Computed values

When tetragonal CaZnF₄ (112) contacted by cubic Al (111) is calculated with r2SCAN+rVV10 with HSE06 band edges (remark: this method failed a lab check: a barrier's change between two metals on one substrate), the electron barrier height is 1.41 eV and the hole barrier height is 6.41 eV. We ran r2SCAN+rVV10 with HSE06 band edges on Fm-3m NaCl(100) on P63/mmc WSe2(0001) and found that its valence-band edge of NaCl above that of WSe₂ is -2.48 eV and its conduction-band edge of NaCl above that of WSe₂ is 2.79 eV. We ran r2SCAN+rVV10 with HSE06 band edges on a vertical PtTeS/MoTeS heterostructure of monolayers (remark: this method failed a lab check: barrier for holes) and found that its valence-band edge of MoTeS above that of PtTeS is 0.172 eV. When Fm-3m SrF2(110) on I-4 ZnAl2Te4(100) is calculated with r2SCAN+rVV10 with HSE06 band edges, the valence-band edge of SrF₂ above that of ZnAl₂Te₄ is -2.70 eV and the conduction-band edge of SrF₂ above that of ZnAl₂Te₄ is 4.18 eV. We ran r2SCAN+rVV10 on a film of hexagonal NdGa₂ (0001) on cubic GaSb (111)B, fit 4 (remark: this method failed a lab check: work of separation) and found that its ideal work of separation is 2.54 J/m2. When HfMoNiB2 in Imm2 is calculated with r2SCAN, the cell volume per atom is 11.1 Å3/atom. When a film of cubic VTc (110) on tetragonal SnF₄ (001), fit 2 is calculated with r2SCAN+rVV10 (remark: this method failed a lab check: work of separation), the ideal work of separation is 2.17 J/m2. When Pm-3n W(100) on R-3c InF3(10-14) is calculated with r2SCAN+rVV10 (remark: this method failed a lab check: work of separation), the ideal work of separation is 2.39 J/m2.